crystal	symmetry	case	method	remark	result	measured
CoGa(BO3)2	No. 148	-	r²SCAN+U	-	calculated least direct gap 2.89 eV	-
D022 NbAl3	No. 139	at 600 K	DFT-r2SCAN	-	frequency below which heat is carried (50%) 171 cm-1; frequency below which heat is carried (90%) 286 cm-1	-
BaSr2(PO4)2	No. 166	-	DFT-r2SCAN	without LO-TO splitting	highest zone-center phonon 1048 cm-1	-
Sr3GeO	No. 62	-	r²SCAN+rVV10 and r²SCAN	-	mean electronic permittivity 11.45	-
PtSeS	P3m1	-	r²SCAN+rVV10	may be too low, without LO-TO splitting	highest phonon frequency 325 cm-1	-
BaSrCaSeO6	No. 216	-	DFT-r2SCAN	-	highest polar longitudinal frequency 720 cm-1	-
Cu2NiF9	No. 5	-	r²SCAN+U and PBEsol+U	-	strongest infrared line 557 cm-1; strongest infrared line's intensity 1910 km/mol; total infrared intensity 6556 km/mol; highest polar longitudinal frequency 646 cm-1	-
Bi2Te	P-3m1	-	r²SCAN+rVV10	-	rms displacement along one axis at 0 K (Bi) 0.039 Å; rms displacement along one axis at 0 K (Te) 0.042 Å	-
A-type La2O3	-	-	DFT-r2SCAN	-	thermal expansion at 300 K (a) 10.8 ppm/K; thermal expansion at 300 K (b) 10.8 ppm/K; thermal expansion at 300 K (c) 17.9 ppm/K	linear thermal expansion coefficient = 11.9 10⁻⁶/K (298 to 1053 K)
TiSnO4	No. 109	-	DFT-r2SCAN	-	static dielectric constant 100.0	-
SrZr4(AsO4)6	No. 148	electron carriers	r²SCAN + SOC	-	Seebeck coefficient at 600 K (doping 1e+18 per cm³) -736 μV/K; Seebeck coefficient at 600 K (doping 1e+19 per cm³) -538 μV/K; Seebeck coefficient at 600 K (doping 1e+20 per cm³) -339 μV/K; Seebeck coefficient at 600 K (doping 1e+21 per cm³) -145 μV/K	-
CsSnF3	No. 62	-	DFT-r2SCAN	-	highest mode slope -1.8 cm-1/GPa; highest mode Gruneisen parameter -0.05; least Gruneisen parameter of modes from 50 cm-1 -0.4; bulk modulus 14 GPa	-